DFT results

formula  symmetry  method  calculated band-gap energy [eV]
tetragonal ordered Sn0.25Si0.75  P-4m2, tetragonal  HSE06@PBE  0.70